Calculations on the (100) surface plane of Ta2Mo intermetallic (space group No. 12) (film 4.0 angstroms in thickness) with DFT (PBEsol) yield an electron work function of 4.20 eV. With hybrid DFT (HSE06), we obtain for the (10-10) surface plane of ScNiAl intermetallic (space group No. 189) (film 17.7 angstroms in thickness) an electron work function of 3.51 eV. Calculations on the (110) surface plane of TaPd2Zn intermetallic (space group No. 123) (film 6.0 angstroms in thickness) with mBEEF yield an electron work function of 4.42 eV. Calculations on the orthorhombic perovskite NaOsO3(100) surface (film 10.7 angstroms in thickness) with DFT (PBEsol) yield an electron work function of 5.12 eV. Calculations on a thin (110)-oriented layer of TiTa2Ru4Al intermetallic (thickness ≈ 9 Å) with hybrid DFT (HSE06) yield an electron work function of 4.65 eV. Calculations on the (110) surface plane of MnFe2CoPt2 intermetallic (space group No. 99) (film 7.4 angstroms in thickness) with DFT (PBEsol) yield an electron work function of 4.97 eV. Calculations on a thin (001)-oriented layer of TiPSe (roughly 12 angstroms thick, using the ordered phase's crystallographic axes, outermost selenium atoms replaced by sulfur) with DFT (PBEsol) yield an electron work function of 5.06 eV. With WC, we obtain for the La4Br5Cl(010) surface (space group No. 12) (film 8.0 angstroms in thickness) an electron work function of 2.33 eV. Calculations on the (110) surface plane of LiNbIrAl intermetallic (space group No. 216) (film 8.6 angstroms in thickness) with DFT (r2SCAN) yield an electron work function of 3.62 eV. Calculations on a sheet of Sb4S2SeTe3 (space group Cm) (3 layers) with DFT (LDA) (remark: doubtful) yield an electron work function of 6.07 eV. Calculations on the (11-20) surface plane of CoAgCu5 intermetallic (space group No. 160) (film 5.2 angstroms in thickness) with DFT (PBEsol) yield an electron work function of 4.48 eV. With DFT (LDA), we obtain for the (110) surface of Mg3ZnAl (space group C2/m) (8.3 Å film) an electron work function of 3.60 eV. Calculations on the (101) surface of BaIr2B2 (space group I4/mmm) (7.4 Å film) with DFT (PBEsol) yield an electron work function of 4.34 eV. With HISS, we obtain for the (100) surface plane of TaNb2Ru5 intermetallic (space group No. 55) (film 5.4 angstroms in thickness) an electron work function of 4.20 eV. With hybrid DFT (HSE06), we obtain for the (110) surface plane of LaSc2Al3 intermetallic (space group No. 123) (film 4.9 angstroms in thickness) an electron work function of 3.11 eV. Calculations on a thin (110)-oriented layer of manganese rhodium telluride (MnRhTe) (~11 Å thick, indexed on the ordered crystal's axes) with optB88-vdW yield an electron work function of 4.36 eV. Calculations on the (010) surface of YSc5S6 (space group C2/m) (16.5 Å film) with DFT (LDA) yield an electron work function of 3.37 eV. Calculations on the (110) surface plane of MgTaRuIr intermetallic (space group No. 216) (film 6.6 angstroms in thickness) with HLE16 (remark: doubtful) yield an electron work function of 4.59 eV. With HSEsol+SOC, we obtain for the (0001) surface plane of TaSn2 intermetallic (space group No. 181) (film 14.8 angstroms in thickness) an electron work function of 4.38 eV. Calculations on the Zr5CN4(010) surface (space group No. 71) (film 6.9 angstroms in thickness) with AM05 yield an electron work function of 2.41 eV. With HISS, we obtain for the (010) surface plane of CaMg2Rh intermetallic (space group No. 62) (film 11.7 angstroms in thickness) an electron work function of 3.23 eV. With DFT (PBEsol), we obtain for a thin (110)-oriented layer of Ni4Zn intermetallic (~12 Å thick ({210} of the parent cubic lattice), outermost Ni replaced by Pt) an electron work function of 5.09 eV. Calculations on the (010) surface of ScSbTe (space group Pnma) (8.1 Å film) with DFT (r2SCAN) yield an electron work function of 4.72 eV. Calculations on the (110) surface plane of MnNi2Zn intermetallic (space group No. 225) (film 8.0 angstroms in thickness) with r2SCAN+rVV10 yield an electron work function of 4.69 eV. Calculations on the NiSbTe(001) surface (space group No. 198) (film 12.5 angstroms in thickness) with DFT (LDA) yield an electron work function of 4.79 eV. Calculations on the (0001) surface plane of NbNi3 intermetallic (space group No. 166) (film 6.4 angstroms in thickness) with EV93 yield an electron work function of 4.23 eV. Calculations on the (100) surface plane of strontium silver selenide (SrAg5Se4) (space group No. 71) (film 6.3 angstroms in thickness) with DFT (PBEsol) yield an electron work function of 4.34 eV. Calculations on the (110) surface of PtBi2 (space group Pnnm) (8.6 Å film) with HISS+SOC yield an electron work function of 4.30 eV. Calculations on the (110) surface plane of TiTcCoSn intermetallic (space group No. 216) (film 6.5 angstroms in thickness) with AM05 yield an electron work function of 4.12 eV. Calculations on a thin (110)-oriented layer of Sr2MgAu intermetallic (roughly 8 angstroms thick, using the ordered phase's crystallographic axes, outermost gold atoms replaced by silver) with DFT (LDA) yield an electron work function of 2.85 eV. With rVV10, we obtain for a two-dimensional crystal of HfSTe (space group No. 10) (thickness 1 layer) an electron work function of 5.04 eV. With hybrid DFT (HSE06), we obtain for the (100) surface plane of SrLa4Pt4 intermetallic (space group No. 87) (film 19.1 angstroms in thickness) an electron work function of 2.90 eV.